First-principles data

We ran PBEsol on HSE06 geometries on the tantalum interstitial (Ta_i) in GaAs (charge +1, spin 1, about C3v symmetry, nucleus: Ga with 4 As at 2.44 to 2.45 Å, 4.7 Å from the atom with the most spin, mean of 6 alike) and found that its integrated spin magnetization in the atom's Voronoi volume is 0.009 electrons.
We ran B3LYP-D4/C-PCM on the second intermediate in the aqueous cleavage of the Si-N bond of Si(NHSiH3)F2-NHSiH3 (a cluster model of silicon nitride) by HF2⁻ with NH4⁺ (3 further explicit waters, etchant at 1 mol/L, its parts already together, associative path; at this point: adduct) and found that its length of the Si–N bond to the leaving group is 1.707 angstrom.
When an O atom (bonded to 1 In and 2 Ga; 2.21 Å from the defect) (the higher in shift of 2 such) at an O vacancy (charge +2; the missing O was bonded to 3 Ga; nearest metals Ga at 1.8 Å, Ga at 1.9 Å, Ga at 3.3 Å, Ga at 3.5 Å and Ga at 3.6 Å) in amorphous In-Ga oxide (In:Ga = 1:5) is calculated with r²SCAN (remark: not checked against measurements; a learned potential made the glass; includes a lasting rearrangement of the glass; without the cell's charged background, about 0.2 eV higher per unit of positive charge; with the core hole its sign may differ), the O 1s binding energy shift in the initial-state approximation, relative to the O mean in the pristine film is 0.17 eV and the defect-induced initial-state shift in the O 1s binding energy of the same atom is 0.22 eV.
We ran RPBE//rev-vdW-DF2 on dissociation of adsorbed SiH4 into SiH3* and H* on Si-terminated NbSi2(10-12) bearing 7.8 CH3O per nm² (simulation cell of 1.53 nm² in the surface plane) (remark: the surface itself rearranges; the layer rearranges into a higher form than its reference, and a lower one may exist; no saddle was found on the path) and found that its energy at the proposed path's maximum minus that of the non-interacting adsorbed products is 0.40 eV and its Ea,app along the proposed path (gas-phase reactant as reference) is 1.30 eV.
When the band of the rock of CH3 bonded to N (the 2nd highest in wavenumber of 3 such; one mode per cell) at the reacting site after the step SiMe3(NMe2) → SiMe3* + NMe2* on clean W(110) surface (lateral cell size 1.1 nm²) is calculated with rev-vdW-DF2 (remark: such values missed their lab check in r2SCAN+rVV10; the product may have lower forms), the harmonic wavenumber is 1092 cm-1.
We ran LAK on r2SCAN geometries on an O atom (neighbours Ga at 1.77 Å (which has 4 O), Ga at 1.91 Å (4 O), Zn at 2.07 Å (4 O); 2.45 Å from the defect) at interstitial H (charge -1; as H on metal; nearest metals Zn at 1.7 Å, Ga at 1.7 Å, Zn at 2.5 Å, Zn at 2.9 Å and Zn at 3.1 Å) in amorphous 1:3:6 indium-gallium-zinc oxide (remark: such values missed their lab check; a learned potential made the glass; usually not the lowest form at this charge; the sign means little, as η is near 1) and found that its ¹⁷O quadrupolar coupling constant C_Q is -3.99 MHz and its ηQ is 0.87.
When the reaction cyclo[CH(SiCl2)CHCHCHCH]* → cyclo[CH(SiCl)CHCHCHCH]* + Cl* on Mo/Si-terminated tetragonal MoSi2(110) is calculated with optB88-vdW//rev-vdW-DF2 (remark: the same calculation in rev-vdW-DF2 missed its lab check), the Ea from the adsorbed reactant is 0.04 eV.
We ran r2SCAN ΔSCF on r2SCAN+rVV10 geometries on a C atom (bonded to H, 2 C and Mg; C-C 1.37 to 1.48 Å, C-Mg 2.34 Å) of intact adsorbed MgCp2 on dehydrated amorphous SiO2 with strained, exposed Si sites and 1.4 free OH/nm² (θ = 0.69 nm⁻²) (remark: its lab check passed, but had no case like this; one small patch, and a learned potential made the glass; the surface is metastable, as it has a lower form; partly dissociated, with a bond stretched by over 18%; at best metastable, as a reacted form is lower; less sure, as electrons probably drifted into a level that the hole pulls down) and found that its C 1s binding energy (referenced to the vacuum level of the adsorbate-free surface, calibrated to one measured line) is 290.77 eV.
When a C atom (in C5HF6O2; bonded to O and 2 C; one of 2 alike) of reacted hexafluoroacetylacetone (enol) (split into C5HF6O2 (on Ti) and H (on O)) on clean rutile-TiO2(110) slab (θ = 0.87 nm⁻²) is calculated with r2SCAN ΔSCF on r2SCAN+rVV10 geometries (remark: not checked against measurements; other products may be lower), the core-level C 1s binding-energy shift (relative to C bonded to O and 2 C in gaseous Hhfac, a mean over 2 such atoms) is -1.20 eV, the initial-state part of the C 1s shift (relative to C bonded to O and 2 C in gaseous Hhfac, a mean over 2 such atoms) is 0.50 eV and the final-state (screening) part of the C 1s shift (relative to C bonded to O and 2 C in gaseous Hhfac, a mean over 2 such atoms) is -1.70 eV.
When the reaction CH3OH* → CH3* + OH* on Ir(111) precovered with 7.8 CO per nm² (1.03 nm² cell) is calculated with rev-vdW-DF2 (remark: not checked against measurements; the layer rearranges into a higher form than its reference, and a lower one may exist), the ΔEr (each adsorbed species calculated separately) is 0.35 eV.
When Zr-doped In2O3 (Ia-3, 4.8×10²⁰ cm⁻³, 1.56% of In sites substituted) (ordered array of neutral impurities, 6 nearest-neighbor O, pure host's r2SCAN lattice, local symmetry 2, spin-orbit coupling neglected) is calculated with TASK on r2SCAN geometries (remark: not checked against measurements; another form is close in energy, and other methods may prefer it), the doping-induced shift of the lowest sublevel of the split valence band edge is -0.164 eV, the lowest-sublevel spectral weight of the split valence band edge Ev is 11 %, the valence band edge shift due to doping (second split component from the bottom) is -0.011 eV and the SW of the 2nd-lowest VBM sublevel is 86 %.
We ran r2SCAN ΔSCF on r2SCAN+rVV10 geometries on an N atom (bonded to N, and to O and Hf of the surface) of intact adsorbed N2O on bare (001) surface of monoclinic HfO2 (θ = 0.95 nm⁻²) (remark: its lab check passed, but had no case like this; the surface is metastable, as it has a lower form; less sure, as electrons probably drifted into a level that the hole pulls down) and found that its N 1s binding energy (referenced to the vacuum level of the adsorbate-free surface, calibrated to one measured line) is 407.01 eV.
When tetragonal (P42/nmc) Hf0.5Zr0.5O2:La,H with La at a cation-site fraction of 3.12% and H at an anion-site fraction of 1.56% (zero stress, one Zr16Hf15LaO63H special quasirandom structure (SQS)) is calculated with r2SCAN+rVV10, the cell volume per cation is 33.67 Å3.
We ran r²SCAN on a Ga atom (bonded to 4 O; 2.24 Å from the defect) at interstitial H (charge -1; as H on metal; nearest metals Ga at 1.7 Å, Zn at 1.8 Å, Ga at 2.2 Å, Zn at 3.0 Å and Ga at 3.1 Å) in gallium zinc oxide (amorphous, 2 Ga per 1 Zn) (remark: not checked against measurements; a learned potential made the glass; usually not the lowest form at this charge; without the cell's charged background, about 0.2 eV higher per unit of positive charge; with the core hole its sign may differ) and found that its Ga 1s binding energy shift in the initial-state approximation, relative to the Ga mean in the pristine film is -0.27 eV and its defect-induced initial-state shift in the Ga 1s binding energy of the same atom is -0.09 eV.
We ran PBEsol on HSE06 geometries on the hydrogen-calcium pair (H_i–Ca_Zr) in monoclinic ZrO2 (charge 0, spin 1/2, about C1 symmetry, nucleus: Zr with 7 O at 2.05 to 2.32 Å, 2.14 Å from the atom with the most spin) (remark: this charge is never the stable one; the isotropic part lacks core polarization) and found that its axial hyperfine parameter b of ⁹¹Zr (defined by A∥ = a + 2b) is 0.29 MHz.
When a cerium-on-aluminum substitution (Ce_Al) in normal spinel Al2MgO4 is calculated with DD-RSH-CAM (remark: less sure for a partly filled d or f shell; the host's gap may be too wide; not checked against measurements), the (+/0) charge transition level above the VBM is 5.20 eV, the (+/0) charge transition level below the CBM is 4.04 eV, the (0/-) charge transition level above the VBM is 8.52 eV and the (0/-) charge transition level below the CBM is 0.72 eV.